TaW3Ag in No. 8, +2% [001] uniaxial strain, lateral dimensions fixed by DFT (PBEsol) (remark: doubtful: the average over energy may be far from the value at the Fermi level itself, and can even change the other way) => DOS within ~0.2 eV of E_F 0.647 states/eV per atom
HfTiN2 in P4/mmm, +1% biaxial strain in the (001) plane by LAK => DOS within ~0.2 eV of E_F 0.426 states/eV per atom, ⟨v_F⟩ 7.190 10⁵ m/s, average of the two in-plane principal stresses (tension taken as positive) 5.694 GPa
TaWMo2 in P2/m by PBEsol+SOC => DOS within ~0.2 eV of E_F 0.410 states/eV per atom, ⟨v_F⟩ 7.173 10⁵ m/s
MoAg in No. 129 by WC => DOS within ~0.2 eV of E_F 0.862 states/eV per atom, ⟨v_F⟩ 3.857 10⁵ m/s
CoIr2NiSi4 in Pm, at 4 GPa by DFT (PBE) => DOS within ~0.2 eV of E_F 0.306 states/eV per atom
Sr2RuFeO6 in No. 123, ε_[110] = +1.5%, uniaxial by revPBE+U (remark: doubtful: the cell isn't fully relaxed) => DOS within ~0.2 eV of E_F 0.298 states/eV per atom, spin polarisation of the electronic states near the Fermi level 18.19 %, maximum atom-resolved spin moment 4.254 Bohr magnetons, strain energy 3.441 meV/atom, σ (uniaxial, tension positive) 1.686 GPa
TiWRu2 in P4/mmm by DFT (PBEsol) => DOS within ~0.2 eV of E_F 0.686 states/eV per atom, ⟨v_F⟩ 4.755 10⁵ m/s, G_VRH 118.6 GPa, polycrystalline Young's modulus (Hill) 311.9 GPa, elastic tensor component C11 481.3 GPa, elastic tensor component C12 149.2 GPa
MnFeTi2O6 in No. 146, at 4.5 GPa by WC => DOS within ~0.2 eV of E_F 0.398 states/eV per atom, spin polarisation of the electronic states near the Fermi level 84.79 %, maximum atom-resolved spin moment 3.759 Bohr magnetons